{"formula": "In4BSb5", "sg": "Cm, #8", "case": "neutral Sb vacancy (next to 4 In), 30-atom cell, from the pure elements", "xc": "LDA", "remark": "doubtful: it includes the strain energy of another functional's geometry", "formation energy [eV]": 2.39}
{"formula": "RhAsTe", "sg": "P213, #198", "case": "(001) surface plane, 6.2 Å film", "xc": "r²SCAN", "ionization potential [eV]": 5.01}
{"formula": "Ca2ZnNAs", "sg": "P4/mmm", "xc": "HSE06", "elastic constant C33 [GPa]": 174.2, "elastic constant C44 [GPa]": 60.32, "Poisson's ratio (Hill average)": 0.200}
{"formula": "SnSiGe2", "sg": "Pmc21, #26", "case": "(010) surface plane, 14.2 Å film, hydrogen-capped", "xc": "HISS", "electron affinity [eV]": 3.56}